Simulation summary

[HSE06] I2La2O8Sb3Y (I4mm, #107): cell volume per atom = 18.4 A^3/atom
[LDA] BeS (P-3m1, #164): cell volume per atom = 15.0 A^3/atom
[r2SCAN] Ga12S2Sb6Sn3Te (Fmm2, #42): cell volume per atom = 27.8 A^3/atom
[PET-OMat-S (machine-learned potential)] Mn2SiW (Fm-3m, #225): cell volume per atom = 12.2 A^3/atom
[PBEsol] PdVW (P4/nmm, #129): cell volume per atom = 14.4 A^3/atom
[SevenNet-0 (machine-learned potential)] Ni2Si3SnSr2 (Cm, #8): cell volume per atom = 20.1 A^3/atom
[r2SCAN] Al3CoSn2Zr3 (P-62m, #189): cell volume per atom = 19.0 A^3/atom
[MACE-MPA-0 (machine-learned potential)] Al2Pd5Y (I4/mmm, #139): cell volume per atom = 16.1 A^3/atom
[PET-OMAD-S+D3(BJ) (machine-learned potential)] AlPSe3 (R3, #146): cell volume per atom = 20.6 A^3/atom
[optB88-vdW] Ba2OP2Sr2 (I4/mmm, #139): cell volume per atom = 28.6 A^3/atom
[r2SCAN] Ba4SbAs3 (P1): cell volume per atom = 35.4 A^3/atom
[PBEsol] As3Ge2SbZn2 (C2, #5): cell volume per atom = 23.8 A^3/atom